Simulation summary

As measured, CdCl2 (R-3m) has a refractive index of 1.85 (at 589 nm, middle principal value).
Q: What does r2SCAN+rVV10 shifted to the HSE06 gap give for CdCl$_2$ in P-3m1, #164?
A: The refractive index for 589 nm light polarised normal to the c axis is 1.89 and the index of refraction along c at a wavelength of 589 nm is 1.85.

Task: estimate the r2SCAN shifted to the HSE06 gap result for TlCuHfSe$_3$ in Cmcm, #63.
Answer: n$_a$(589 nm) 3.42, refractive index for 589 nm light polarised parallel to the b-axis 3.26 and index of refraction along c at a wavelength of 589 nm 3.83

Q: What does r2SCAN+U shifted to the HSE06 gap give for BaVWO$_6$ in C2, #5?
A: The refractive index at 589 nm at 22° to the c axis is 1.97, the refractive index for 589 nm light polarised parallel to the b-axis is 2.12 and the refractive index at 589 nm for light polarized at 24° to a is 2.21.

Task: estimate the r2SCAN shifted to the HSE06 gap result for NaSrLaH$_6$ in P3, #143.
Answer: refractive index for 589 nm light polarised normal to the c axis 2.01 and index of refraction along c at a wavelength of 589 nm 2.02

Q: What does r2SCAN shifted to the HSE06 gap + spin-orbit coupling give for Sr$_3$PbSe$_4$ in Pmmm, #47?
A: The n$_a$(589 nm) is 2.82, the refractive index for 589 nm light polarised parallel to the b-axis is 4.21 and the index of refraction along c at a wavelength of 589 nm is 2.77.

Q: What does r2SCAN+U+rVV10 shifted to the HSE06 gap give for TlPuTiCl$_6$ in C2/c, #15?
A: The refractive index for 589 nm light polarised parallel to the b-axis is 1.10, the refractive index at 589 nm for light polarized at 5° to a is 1.71 and the index of refraction at 589 nm almost perpendicular to the ab-plane is 1.84.

Q: What does r2SCAN+U shifted to the HSE06 gap give for Na$_4$Sc$_3$VO$_8$ in R-3m, #166?
A: The refractive index for 589 nm light polarised normal to the c axis is 1.93 and the index of refraction along c at a wavelength of 589 nm is 1.80.

Task: estimate the r2SCAN shifted to the HSE06 gap result for Y$_2$(SO$_4$)$_3$ in R-3c, #167.
Answer: refractive index for 589 nm light polarised normal to the c axis 1.54 and index of refraction along c at a wavelength of 589 nm 1.53

Q: What does r2SCAN shifted to the HSE06 gap give for monoclinic K₂Cu₂US₄ in C2/m, No. 12?
A: The n(589 nm, E ⊥ ab) is 2.23, the n$_a$(589 nm) is 2.64 and the refractive index for 589 nm light polarised parallel to the b-axis is 2.75.

Task: estimate the r2SCAN shifted to the HSE06 gap + spin-orbit coupling result for Li$_2$BiSbSe$_4$ in P2/m, #10.
Answer: refractive index at 589 nm for light polarized at 4° to a 4.14, index of refraction at 589 nm almost perpendicular to the ab-plane 4.35 and refractive index for 589 nm light polarised parallel to the b-axis 4.46

Task: estimate the r2SCAN+rVV10 shifted to the HSE06 gap result for C$_{14}$H$_{14}$ClNO$_2$S in P-1, #2.
Answer: refractive index at 589 nm at 41° to the c axis 1.64, 589 nm refractive index along an indicatrix axis inclined at 55° to b 1.88 and refractive index at 589 nm for light polarized at 16° to a 1.96

Q: What does r2SCAN+rVV10 shifted to the HSE06 gap give for Rb$_2$Y$_2$PaSe$_6$ in C2/m, #12?
A: The n(589 nm, E ⊥ ab) is 2.14, the refractive index for 589 nm light polarised parallel to the b-axis is 2.44 and the n$_a$(589 nm) is 2.44.

Task: estimate the r2SCAN+U shifted to the HSE06 gap result for V$_6$O$_7$F$_5$ in P1, #1.
Answer: refractive index at 589 nm for light polarized at 22° to a 2.59, 589 nm refractive index along an indicatrix axis inclined at 28° to b 2.62 and refractive index at 589 nm at 17° to the c axis 2.87

Task: estimate the r2SCAN+rVV10 shifted to the HSE06 gap result for AgOCN in P2$_1$/m, #11.
Answer: refractive index at 589 nm for light polarized at 23° to a 1.74, refractive index for 589 nm light polarised parallel to the b-axis 1.80 and refractive index at 589 nm at 20° to the c axis 2.21

Task: estimate the r2SCAN+rVV10 shifted to the HSE06 gap result for C$_{16}$H$_{24}$Br$_2$O$_8$ in P-1, #2.
Answer: 589 nm refractive index along an indicatrix axis inclined at 38° to b 1.60, refractive index at 589 nm for light polarized at 42° to a 1.72 and refractive index at 589 nm at 19° to the c axis 1.80

Task: estimate the r2SCAN shifted to the HSE06 gap + spin-orbit coupling result for KLi$_2$AgI$_4$ in I-42m, #121.
Answer: refractive index for 589 nm light polarised normal to the c axis 2.01 and index of refraction along c at a wavelength of 589 nm 1.94